DFT results

When a Hf-for-Sc substitution (next to 7 Ga) in Sc$_{4}$PdGa$_{3}$ (Pmm2, #25) (1 of 16 replaced) is calculated with PBEsol, the density of electronic states g(E) within roughly 0.4 eV on either side of the Fermi level is 0.783 states/eV per atom.
When a Zn-for-In substitution in TiAuIn$_{2}$ (P4/mmm, #123) (1 of 16 replaced) is calculated with r2SCAN, the density of electronic states g(E) within roughly 0.4 eV on either side of the Fermi level is 0.537 states/eV per atom.
When a neutral Li interstitial in RbO8 (P4/mmm) (36-atom cell) is calculated with r2SCAN+D3(BJ), the density of electronic states g(E) within roughly 0.4 eV on either side of the Fermi level is 0.472 states/eV per atom.
We ran SOGGA on a neutral Ir monovacancy in Zr$_{2}$IrNi$_{3}$Si$_{4}$ (P$\bar{4}$m2, #115) (40-atom simulation cell) and found that its density of electronic states g(E) within roughly 0.4 eV on either side of the Fermi level is 0.404 states/eV per atom.
We ran BEEF-vdW on a Co-for-Ru substitution (14-fold site) in NbRu$_{2}$RhAl$_{2}$ (P4mm, #99) (1 of 8 replaced) and found that its density of electronic states g(E) within roughly 0.4 eV on either side of the Fermi level is 0.587 states/eV per atom.
When a neutral Ge monovacancy in La$_{2}$AuGe (P4/mmm, #123) (32-atom simulation cell) is calculated with HSE06, the density of electronic states g(E) within roughly 0.4 eV on either side of the Fermi level is 0.624 states/eV per atom.
We ran vdW-DF on Mo$_{2}$Fe (Fmmm, #69) (remark: doubtful: the cells may differ in a second way, such as a distortion that only some of them made, so their differences needn't come from the stated change) and found that its density of electronic states g(E) within roughly 0.4 eV on either side of the Fermi level is 1.037 states/eV per atom.
We ran SOGGA on a Cu-for-Mg substitution (next to 1 Mg, 3 Ru and 12 Zn) in Mg$_{3}$RuZn$_{8}$ (P3m1, #156) (1 of 9 replaced) and found that its density of electronic states g(E) within roughly 0.4 eV on either side of the Fermi level is 0.246 states/eV per atom.
When Y$_{2}$SbTe (P4/mmm, #123) is calculated with LDA (remark: doubtful), the density of electronic states g(E) within roughly 0.4 eV on either side of the Fermi level is 0.343 states/eV per atom.
When Hf$_{6}$Ta$_{4}$Ga$_{5}$Ge (C2, #5) (intermediate defect pair) is calculated with r2SCAN+D3(BJ)-ATM+SOC, the density of electronic states g(E) within roughly 0.4 eV on either side of the Fermi level is 0.423 states/eV per atom.
When a Sn-for-Ni substitution in beta-nickel monoaluminide (1 of 16 replaced) is calculated with HSE03, the density of electronic states g(E) within roughly 0.4 eV on either side of the Fermi level is 0.277 states/eV per atom.
We ran SOGGA11 on Fe substituting for Ni in Ni3Si (P63/mmc) (1 in 18) and found that its density of electronic states g(E) within roughly 0.4 eV on either side of the Fermi level is 0.838 states/eV per atom, its degree of spin polarisation around E$_{F}$ is -13.20 %, its total spin magnetic moment of the cell is 2.93 μ_B and its largest on-site spin moment is 2.109 μ_B.
We ran PBEsol on ScPtZn (Cmcm, #63) and found that its density of electronic states g(E) within roughly 0.4 eV on either side of the Fermi level is 0.489 states/eV per atom.
We ran HSEsol on Ni$_{3}$Ge (P6$_{3}$/mmc, #194) and found that its density of electronic states g(E) within roughly 0.4 eV on either side of the Fermi level is 0.412 states/eV per atom.
We ran LDA on a Re-for-Ti substitution in rock-salt titanium monocarbide (Fm$\bar{3}$m, #225) (Re doping level: 12.5%) and found that its density of electronic states g(E) within roughly 0.4 eV on either side of the Fermi level is 0.333 states/eV per atom.
We ran rev-vdW-DF2 on Si substituting for Ga (site 4 of 4) in Sc2TiGa9 (P4/mmm) (1 in 18) and found that its density of electronic states g(E) within roughly 0.4 eV on either side of the Fermi level is 0.429 states/eV per atom.